Simulation summary

Within r2SCAN+rVV10, the reaction SnH4(g) → SnH3* + H* (dissociative adsorption) at neighbouring atoms of two dimers in one row (bare Si and bare Si) on otherwise hydrogen-terminated Si(001) 2x1 surface (surface supercell of 2.36 nm²) is found to have a d_Sn-Si (new bond, final state) of 2.57 angstrom and a d_H-Si (new bond, final state) of 1.49 angstrom.